Simulation summary

1. the gas-phase dissociative electron attachment e⁻ + GeF2(OH)2 → GeF(OH)2⁻ + F: r2SCAN-D4//ωB97X-D3(BJ) (remark: not checked against measurements) thermochemical threshold at 0 K 2.56 eV
2. antipolar orthorhombic (Pbca) Hf0.5Zr0.5O2 with La on 6.25% of the cation sites and compensating vacancies on 1.56% of the O sites, clamped to the polar phase's (001) plane at +1% biaxial strain, in its own lowest orientation, one quasi-random Hf15Zr15La2O63 cell: DFT (r2SCAN) (remark: not checked against measurements) minimum pseudocubic lattice parameter 5.023 Å, pseudocubic lattice parameter bpc, with apc ≤ bpc ≤ cpc 5.128 Å, longest pseudocubic lattice parameter 5.351 Å
3. freestanding Hf0.5Zr0.5O2 membrane with (-101) faces and 8 cation layers, derived from the monoclinic P21/c polymorph, alternating Hf/Zr layers, 2 substitution(s) of 2 F for one O per 35 Å² cell on each side: r2SCAN+rVV10 (remark: not checked against measurements) interlayer spacing between cation layers 1 and 2 (numbered from the surface, averaged over both faces) 1.985 Å, interlayer spacing between cation layers 2 and 3 (numbered from the surface, averaged over both faces) 1.988 Å, interlayer spacing between cation layers 3 and 4 (numbered from the surface, averaged over both faces) 1.980 Å, interlayer spacing between cation layers 4 and 5 (numbered from the surface, averaged over both faces) 1.983 Å
4. isolated neutral H–F diatomic system, lowest electronic state found, relative to the separated-atom limit: scalar-relativistic Hartree-Fock (remark: not checked against measurements) energy relative to the separated atoms at R = 0.05 Å 1932.2 eV, energy relative to the separated atoms at R = 0.07 Å 1247.9 eV, energy relative to the separated atoms at R = 0.1 Å 761.5 eV, energy relative to the separated atoms at R = 0.125 Å 546.3 eV, energy relative to the separated atoms at R = 0.15 Å 408.1 eV, energy relative to the separated atoms at R = 0.2 Å 243.4 eV
5. the reaction Co(iPr-amd)2* → Co(CH3CH(CH2)NC(CH3)NCH(CH3)CH3)(iPr-amd)* + H* on Al/Co-terminated CoAl(110), iPr-amd: N,N'-diisopropylacetamidinate: RPBE//rev-vdW-DF2 (remark: may be bound too weakly, as this method favours another spin) apparent activation energy relative to the gas-phase reactant 2.16 eV
6. gaseous SiF2(NMe2), name: (dimethylamido)difluorosilicon: ωB97M-V without VV10//ωB97X-D3(BJ) permanent dipole moment 2.87 D
7. 3C-SiC (space group F-43m, cubic), silicon-site strontium, +2 charge state with 2 unpaired e⁻, excluding scattering by free carriers: HSE06 (partly with r2SCAN force constants) + T-matrix and Boltzmann transport (remark: the same calculation in r2SCAN missed its lab check on dopants that give free carriers; the defect's scattering is probably a little low; leaves out scattering by the defect's spin or reorientation; may not be converged in the phonon mesh; from a small supercell, whose images affect the defect strongly) defect density threshold for 10% suppression of κph at room temperature 2.2e+18 per cm³, defect density threshold for 50% suppression of κph at room temperature 3.8e+19 per cm³
8. alpha-quartz SiO2 (space group P3_221, trigonal), pair made of silicon-site phosphorus and oxygen-site fluorine, charge 0, C1 symmetry, atom: the defect's P, with 3 O as neighbours: DFT (r2SCAN) on-site force constant along the stiffest axis (all other atoms fixed) 37.5 eV/Å², on-site IFC (intermediate axis, other atoms fixed) 32.9 eV/Å², minimum principal value of the onsite force-constant tensor Φii (all other atoms clamped) 31.5 eV/Å²
9. N at the Σ3 (112)[1-10] symmetric tilt grain boundary (coherent twin) in bcc Mo, interstitial, 1.37 solute atoms per nm²: r2SCAN + Landauer transport (remark: this method missed its lab check on pure metals' clean boundaries; may not be converged) additional specific resistance due to the solute 0.074 fΩ m², resistance-area product 0.728 fΩ m², average electron reflection coefficient 46.6 %, Landauer conductance per unit area 0.6405 ×10¹⁵ S/m²
10. monoclinic Ga2O3, gallium-site erbium, oct. Ga site, uncharged, defect conc. 1E20/cm³: PBEsol (partly with r2SCAN force constants) + T-matrix and Boltzmann transport (remark: the same calculation in r2SCAN missed its lab check; the longest shear waves are probably too slow) average phonon-defect scattering rate at 1 THz 0.84 ns⁻¹
11. InGaZnO4 in a low-density amorphous state at 5.53 g/cm³, In atom (bonded to 5 O; 3.33 Å from the defect) at interstitial H (charge -1; as a hydroxyl; nearest metals In at 2.6 Å, In at 2.7 Å, In at 2.9 Å, Ga at 3.1 Å and In at 3.3 Å): DFT (r2SCAN) (remark: not checked against measurements; a learned potential made the glass; metals trap two of the electrons, and in HSE06 such forms are almost never as stable as charge +1; without the cell's charged background, about 0.2 eV higher per unit of positive charge; with the core hole its sign may differ) In 1s binding energy shift in the initial-state approximation, relative to the In mean in the pristine film -0.22 eV, In 1s BE shift (initial state only, same atom, defective minus pristine) 0.04 eV
12. CoSi2 (space group Fm-3m, cubic), 0.2 at% Si above stoichiometry: r2SCAN + dilute-defect thermodynamics (remark: this method missed its lab check on diffusion in compounds; a lower path may exist) effective activation energy for diffusion via the Co antisite-vacancy pair at 300 °C (formation + migration) 6.92 eV
13. B-doped zinc-blende GaN (25% of cations replaced), no applied stress, one SQS realization with cell contents Ga36B12N48: r2SCAN+rVV10 average effective coordination number of Ga 4.0, average first-shell bond length of Ga 1.925 Å, average effective coordination number of B 3.8, average first-shell bond length of B 1.630 Å, average effective coordination number of N 3.2, average first-shell bond length of N 1.789 Å
14. Ir/Ir(111), single adatom at an A-type step with alternating Ir and Ti edge atoms: transition-state theory on PBEsol with r2SCAN+rVV10's prefactor (remark: the same calculation in r2SCAN+rVV10 missed its lab check on barriers; the added element's arrangement is assumed; the prefactor is assumed, and may be tenfold off; only a scale, as the barrier is under 3 kT) frequency per pathway of exchange descent at the step edge at 250 °C 2.2e+11 s⁻¹, frequency per pathway of exchange descent at the step edge at 400 °C 3.7e+11 s⁻¹
15. the reaction CHC* → CH* + C* on Ru(10-15): harmonic transition-state theory on RPBE//rev-vdW-DF2 log10 k_fwd (s⁻¹) at 200 °C -0.9, log10 k_fwd (s⁻¹) at 300 °C 1.5, log10 k_fwd (s⁻¹) at 400 °C 3.2, log10 of the reverse rate coefficient in s⁻¹ per surface site at 300 °C, for unit coverages of the reacting species 3.0
16. gas-phase reaction e + (NbCl5)2 → NbCl5 + NbCl5⁻ (dissociative attachment): r2SCAN-D4//ωB97X-D3(BJ) (remark: not checked against measurements) thermochemical threshold at 0 K -2.48 eV
17. gas-phase dissociative electron attachment e⁻ + GaMe2(SiH3) → GaMe(SiH3) + CH3⁻: PBE0-D3(BJ)//ωB97X-D3(BJ) (remark: not checked against measurements) thermochemical threshold at 0 K 3.11 eV
18. amorphous Al2O3 with 7.2 OH per nm², reaction [C5H7O2]* + Mo(PhEt)2 → [C5H7O2]Mo(PhEt)* + PhEt (Mo(PhEt)2 = bis(ethylbenzene)molybdenum) at a full inhibitor layer of acetylacetone (enol) (bound by Hacac + OH* → C5H7O2* + H2O; 3.6 per nm²), less one molecule per cell,, 1.11 nm² cell: optB88-vdW//r2SCAN+rVV10 (remark: not checked against measurements; one patch of a glass that a learned potential made; the slab has a lower form) ΔEr for forming the adsorbed products from the non-interacting reactants 0.14 eV, net reaction energy with reactants and products at infinite separation 0.92 eV
19. gas-phase dissociative ionization e⁻ + AlPhCl2 → AlCl2⁺ + Ph + 2 e⁻: r2SCAN-D4//ωB97X-D3(BJ) (remark: not checked against measurements) thermochemical threshold at 0 K 11.67 eV
20. bare RuAl(110), surface Ru atom (bonded to 6 Al and 4 Ru, and to Cl of the adsorbate; level with the adsorbate-free surface's top heavy atom; one of 2 alike) beside reacted InCl3 (split into ClIn (on Ru) and 2 × Cl (on Al and Ru)), coverage 1.00 per nm²: PBEsol ΔSCF on r2SCAN+rVV10 geometries (remark: its lab check passed, but had no case like this; other products may be lower) EB(Ru 3d5/2) − EB(substrate Ru 3d5/2) 0.00 eV
21. Si(100)-(2×1), with one Cl on each dimer atom, reaction AsH3 → AsH2* + H* (opening one of the surface's Si-Si bonds), 1.18 nm² cell: HSE06-D3(BJ)//r2SCAN+rVV10 (remark: r2SCAN+rVV10 missed its lab check on barriers) reaction barrier from the adsorbed state 1.93 eV, transition-state level, with the zero of energy at the separated reactants 1.73 eV
22. model native oxide of Cu: Cu2O(100), bridging OH coverage 5.6 per nm², full inhibitor layer of aniline (bound by aniline + OH* → C6H6N* + H2O), surface cell area 1.43 nm², 4.2 molecules nm⁻²: r2SCAN+rVV10 widest opening diameter with the most weakly bound molecule removed 2.6 Å, θ_vdW 0.95, largest gap diameter 1.1 Å, ⟨z_top⟩ of the adsorbed molecules relative to the surface 4.6 Å
23. amorphous 2:1:1 indium-gallium-zinc oxide, O atom (neighbours In at 2.05 Å (which has 5 O), In at 2.06 Å (5 O), In at 2.17 Å (6 O); 2.97 Å from the defect) at an O vacancy (charge +1; the missing O was bonded to 3 In and 1 Ga; nearest metals In at 1.9 Å, Ga at 2.2 Å, In at 2.7 Å, In at 3.4 Å and In at 3.6 Å): LAK on r2SCAN geometries (remark: not checked against measurements; a learned potential made the glass; this form is never the stable one in HSE06) ¹⁷O a_iso -63.1 MHz, ¹⁷O hyperfine tensor eigenvalue closest to zero -52.3 MHz, principal ¹⁷O HFCC (middle in magnitude) -52.6 MHz, ¹⁷O hyperfine principal value (largest in magnitude) -84.3 MHz
24. gas-phase reaction Ba(hfac)2 → Ba(hfac) + hfac, hfac: hexafluoroacetylacetonato: a collision-limit estimate on ωB97M-V//PBE0-D3(BJ) (remark: not checked against measurements) log10 of the upper limit to the high-pressure-limit rate constant (s⁻¹) at 200 °C -32.9, log10 of the upper limit to the high-pressure-limit rate constant (s⁻¹) at 300 °C -23.5, log10 of the upper limit to the high-pressure-limit rate constant (s⁻¹) at 400 °C -16.9
25. Al-substituted Pbca ZrO2 (antipolar orthorhombic), Al/(all cations) = 6.25%, compensating O vacancy site fraction = 1.56%, epitaxially strained to the (111) plane of the polar phase at -2% biaxial strain, in its own lowest-energy orientation, single Zr30Al2O63 SQS: r2SCAN+rVV10 crystal volume per cation-sublattice site 32.82 Å³, average biaxial film stress σf (compressive negative) -5.4 GPa
26. reaction AlH3(C2H4)⁺(g, rearranged) → AlH2(C2H4)⁺(g) + H(g): ωB97M-V//ωB97X-D3(BJ) (remark: not checked against measurements) 0 K dissociation energy 1.96 eV
27. borosilicate glass (BSG) with 4 B atoms per 15 Si atoms (Si30B8O72 cell), reaction B-O + H2O → B-OH + H-O of one molecule with one B-O bond, one typical scissile bond of 1.37 Å, first coordination shell of the attacked B: 3 O, of the leaving O: 1 B and 1 Si subtending 130°: transition-state theory on r2SCAN+rVV10 (remark: not checked against measurements; the glass is a bond-switching model; other bonds change too; no tunnelling or back reaction) log10 of the pre-exponential factor in s⁻¹ at 900 °C, including the zero-point contribution 13.3
28. baddeleyite (ZrO2), pair made of zirconium-site titanium and oxygen-site carbon, q = +2, 3-coordinate O site, point group C1: PBEsol at r2SCAN's lattice average distance between the defect C atom and 2 neighboring O atoms 1.468 Å
29. amorphous 2:2:1 indium-gallium-zinc oxide, In atom (bonded to 6 O; to 5 O without the defect; 3.72 Å from the defect) at interstitial H (charge -1; as H on metal; nearest metals Ga at 1.6 Å, In at 2.7 Å, Zn at 2.8 Å, In at 3.1 Å and Ga at 3.5 Å): LAK on r2SCAN geometries (remark: such values missed their lab check, which had only other elements; a learned potential made the glass; usually not the lowest form at this charge; includes a lasting rearrangement of the glass; the sign means little, as η is near 1) ¹¹⁵In quadrupolar coupling constant C_Q -158 MHz
30. barium-doped ZrO2 in the polar Pca2_1 phase, Ba on 3.12% of cation sites with compensating V_O on 1.56% of O sites, (111) film, +3% epitaxial strain, one Zr31BaO63 SQS supercell: DFT-LDA (remark: not checked against measurements) cell parameter a 5.292 Å, unit-cell edge b 5.083 Å, lattice parameter c 5.103 Å
31. N(CH3)3 transfer from adsorbed AlH2(N(CH3)3) to the W(110) surface (leaving adsorbed AlH2): optB88-vdW//rev-vdW-DF2 (remark: the same calculation in rev-vdW-DF2 missed its lab check) ETS − EIS, with the adsorbed reactant as initial state 1.08 eV
32. gas-phase DI channel e⁻ + GaFBr2 → 2e⁻ + GaFBr⁺ + Br: CCSD(T)//ωB97X-D3(BJ) (remark: not checked against measurements) thermochemical threshold at 0 K 11.95 eV